DFT results

monolayer NbOBr<sub>2</sub> (NbOI<sub>2</sub> type) (under +2% uniaxial strain along the chain axis, halide-bridged axis clamped, relaxed from polar starting geometry) was studied in r2SCAN (remark: not checked against measurements), where its 2D stress σ along the M–O–M chain axis, positive for tension equals 1.74 N/m and its 2D stress parallel to the halogen-bridged axis (+ = tension) equals 0.11 N/m.